Q: What does r²SCAN give for Mg6Ag2Zn [Immm]?
A: The ρλ product along the least favorable axis is 19.9 ×10⁻¹⁶ Ω m².

Task: estimate the r²SCAN+rVV10 result for monoclinic Ba6 Se1 Te5 [C2/m, monoclinic].
Answer: stiffness coefficient c46 11.0 GPa

Q: What does r²SCAN+rVV10 give for Ra4SiI4 [C2/m]?
A: The E_f is -1.48 eV/atom.

Q: What does r²SCAN give for LiYF4 [I41/a]?
A: The electron effective mass m* is 18.00 m0.

Task: estimate the r²SCAN result for tetragonal Co1 Pt1 Zr4 [I422, tetragonal].
Answer: D(E_F) with spin-orbit interaction 1.10 per eV per atom and spin-orbit-corrected cohesive energy E_coh 5.84 eV/atom

Task: estimate the r²SCAN result for BaNi2In2 [P4/nmm].
Answer: volume 22.4 Å3/atom

Q: What does r²SCAN give for the 193Ir Mössbauer spectrum of Y2MnIr4Ge3 [P-4m2]?
A: The mean isomer shift δ with respect to metallic iridium is 0.33 mm/s.

Q: What does r²SCAN give for monoclinic Co1 Pd1 Pt3 [C2/m, monoclinic]?
A: The mean Bader charge on cobalt atoms is 0.68 e, the mean Bader charge on palladium atoms is -0.01 e and the mean Bader charge on platinum atoms is -0.22 e.

Task: estimate the r²SCAN shifted to the HSE06 gap result for tetragonal Cu10 Fe2 S13 Sb4 [I4̄2m, tetragonal].
Answer: n(0) 3.35, optical dielectric constant 11.2, real part of the complex refractive index at 589 nm 3.94, long-wavelength birefringence 0.150, double refraction for 589 nm light 0.225 and direct absorption edge (α = 1 μm⁻¹) 1.49 eV

Q: What does r²SCAN give for PdHg4 [Im-3m]?
A: The partial DOS of Pd 4d states at E_F per eV and Pd atom is 0.14 and the partial DOS of Hg 5d states at E_F per eV and Hg atom is 0.005.

Task: estimate the r²SCAN+rVV10 result for trigonal ordered W₀.₇₅Mo₀.₂₅Se₁.₅S₀.₅ [P3m1, trigonal].
Answer: Bader volume averaged over W sites 13.8 Å³, Bader volume averaged over Mo sites 13.6 Å³, Bader volume averaged over Se sites 23.5 Å³ and Bader volume averaged over S sites 21.8 Å³

Task: estimate the r²SCAN result for Eu2O2Te [I4/mmm].
Answer: plasma energy ħω_p 2.08 eV, root mean square (RMS) electron velocity on the Fermi surface 1.84 ×10⁵ m/s, ρλ 30.0 ×10⁻¹⁶ Ω m², ω_p,min 0.52 eV, largest principal plasma frequency 2.52 eV and ρ × λ (best axis) 21.1 ×10⁻¹⁶ Ω m²